Simulation summary

Within DFT (r2SCAN), Mn2P2S7 in C2 is found to have a shear modulus of 12.8 GPa, a Young's modulus of 33.1 GPa, a Poisson ratio of 0.29, a density of 2.63 g/cm³, a hydrostatic bulk modulus of 25.2 GPa and a universal anisotropy index of 1.9.
Within DFT (r2SCAN), Rb3InH6 in Cmc21 is found to have a formation energy of -0.1 eV per atom.
Within r²SCAN+rVV10, In2BaTe4 in I422 is found to have an energy above hull of 12 meV/atom, a cohesive energy of 3.45 eV/atom, a density of 5.57 g/cm³ and a formation energy with spin-orbit coupling of -0.943 eV/atom.
Dy2PmK3O6 in C2/m was studied in DFT (r2SCAN), where its nearest neighbours (Dy–O) equals 2.31 Å, its nearest neighbours (Pm–O) equals 2.38 Å and its nearest neighbours (K–O) equals 2.75 Å.
Within r²SCAN+rVV10, Dy2SmRb3S6 in C2/m is found to have a mean Bader charge (Rb) of 0.80 e, a mean Bader charge (Sm) of 1.96 e, a mean Bader charge (Dy) of 1.97 e and a mean Bader charge (S) of -1.38 e.
BaLaAu2 in Pmn21 was studied in DFT (r2SCAN), where its colour CIELAB (L*) equals 75, its colour CIELAB (a*) equals -3, its colour CIELAB (b*) equals 24 and its colour CIELAB (C*) equals 24.
Ga11PdMg17 in Cm was studied in DFT (r2SCAN), where its states at the Fermi level per eV per atom of its element (Pd 4d) equals 0.20, its states at the Fermi level per eV per atom of its element (Ga 4s) equals 0.11 and its states at the Fermi level per eV per atom of its element (Ga 4p) equals 0.35.
Ga2Au6Sb in C2/m was studied in DFT (r2SCAN), where its states at Fermi level with spin-orbit coupling equals 0.32 per eV per atom.
Within DFT (r2SCAN), Sc2ZrCu4Ge4 in Immm is found to have a states at the Fermi level per eV per atom of its element (Sc 3d) of 0.45, a states at the Fermi level per eV per atom of its element (Zr 4d) of 0.84, a states at the Fermi level per eV per atom of its element (Cu 3d) of 0.073, a states at the Fermi level per eV per atom of its element (Ge 4s) of 0.013 and a states at the Fermi level per eV per atom of its element (Ge 4p) of 0.15.
Within DFT (r2SCAN), CoMgY2 in P4/mmm is found to have a resistivity times mean free path along worst axis of 43.1 ×10⁻¹⁶ Ω m² and a spin polarisation of current of 84 %.
Bi4InSr in Cmcm was studied in r²SCAN+rVV10, where its absorption of a small sphere in water (400 to 700 nm) equals 15 μm²/μm³ and its absorption of a small sphere in water (700 to 1350 nm) equals 3.2 μm²/μm³.
BaCu2Te2O6Cl2 in P2_1 was studied in hybrid DFT (HSE06), where its calculated band gap equals 3.4 eV.
Within r²SCAN shifted to the HSE06 gap, KBOF2 in P2_1/c is found to have a refractive index at long wavelengths of 1.42, an electronic permittivity of 2.02, a refractive index at 589 nm of 1.43, a birefringence at long wavelengths of 0.006, a birefringence at 589 nm of 0.006 and a Abbe number of 120.
Within r²SCAN shifted to the HSE06 gap with spin–orbit coupling, RaF2 in Fm-3m is found to have a refractive index at long wavelengths of 1.52, an electronic permittivity of 2.33, a refractive index at 589 nm of 1.53, a Abbe number of 89, an onset of direct absorption at 1 per μm of 7.98 eV and a calculated onset above band gap of 0.27 eV.
ZnRh2Ge in Fm-3m was studied in DFT (r2SCAN), where its wavelength (dip in reflectance) equals 690 nm and its reflectance (dip in reflectance) equals 45 %.
Ho2SmPmN4 in P2/m was studied in DFT (r2SCAN), where its electron effective mass equals 0.16 electron masses.